Calculated properties

Mg$_{2}$ZnO$_{3}$, slab model of the (001) surface, about 9 Å thick ({110} on the underlying cubic axes), with Ca for the outermost Mg by LDA -> electron affinity 1.67 eV
Ba$_{3}$HfTi$_{2}$O$_{9}$ (Pmm2, No. 25), vanadium-on-Ti substitution, 1 in 4 by PBE -> net spin moment of the cell 1.002 μB
InGaNAs (R3m, No. 160) by PET-MAD-S 1.6 (machine-learned potential) -> lowest optical phonon at the zone centre (negative if imaginary) 63.99 cm⁻¹
BaTaO3 (Pm-3m) by PBEsol -> lattice constant a 4.080 Å, density 8.952 g/cm³, mean distance to the nearest neighbour 2.209 Å, mean distance from Ba to its 12 nearest neighbours 2.885 Å
In2GaAs3 (P3m1), (11-20) surface, 6.3 Å film by LDA (remark: doubtful: it includes the strain energy of another functional's geometry) -> surface energy 0.69 J/m²
Ga5Al3N8 (P3m1), neutral Ga vacancy (site 5 of 5), 48-atom cell by r2SCAN+rVV10 -> calculated widest gap near the Fermi level 1.586 eV, calculated gap between filled and empty levels 0.430 eV
NbWSi$_{4}$ (C2/m, No. 12), (100) facet, 8.0 Å film by PBE -> work function 4.29 eV
CaNi$_{2}$Si$_{2}$ (I4/mmm, No. 139), (100) facet, 6.0 Å film by PBE -> surface energy 1.35 J/m²
Ba$_{2}$CaPbO (P4/mmm, No. 123) by PBEsol (remark: doubtful: the cell and its end members may not have kept one structure) -> energy of mixing from Ba3PbO and Ca3PbO in the Pm-3m structure 63.15 meV/atom
CaMg2 (P63/mmc), neutral Ca vacancy, 36-atom cell, Mg-rich by r2SCAN (remark: doubtful) -> formation energy 1.38 eV
Ge$_{3}$Si$_{3}$N$_{8}$ (P$\bar{6}$, No. 174), B$_{Ge}$, 1 in 6 by PBE (remark: doubtful: the moment doesn't fit the electron count, so bands are partly filled on this k-mesh) -> net spin moment of the cell 0.852 μB, largest spin moment on one atom 0.120 μB
In2Ge2O7 (Fd-3m), Sn substituting for In, 1 in 8 by MACE-MPA-0 (machine-learned potential) -> substitution energy 0.64 eV
VCo$_{2}$NiSi$_{2}$ (P2$_{1}$/m, No. 11), (010) facet, 5.3 Å film by PBEsol -> density of states within about 0.2 eV of the Fermi level 1.002 states/eV per atom
L12 PdCu$_{3}$ (Pm$\bar{3}$m, No. 221), (111) facet, 6.4 Å film by WC (remark: doubtful) -> density of states within about 0.2 eV of the Fermi level 0.357 states/eV per atom
LiMg$_{2}$Pt (Fm$\bar{3}$m, No. 225), neutral V$_{Mg}$, 32-atom cell, from the pure elements by r2SCAN+rVV10 (remark: doubtful: it includes the strain energy of another functional's geometry) -> formation energy 1.34 eV
SiO2 (P212121), Ga substituting for Si (site 1 of 2), 1 in 8 by PBEsol -> net spin moment of the cell 1 μB, largest spin moment on one atom 0.119 μB